Calculated properties

BeGa2Se4 (001) [I-42m]
functional: r2SCAN+rVV10
surface energy: 0.67 J/m²

GdHf16V(CN2)9N18 [Cm]
functional: r²SCAN
density: 7.79 g/cm³
energy above competing phases: 34 meV/atom
cohesive energy: 6.81 eV/atom

Ba8Hf3O24Sb4 [Pm-3m]
functional: r²SCAN
formation energy: -2.87 eV per atom

BaHfSe2Te [Pnma]
functional: HSE06
calculated least direct gap: 0.99 eV
calculated band gap with spin-orbit coupling: 0.76 eV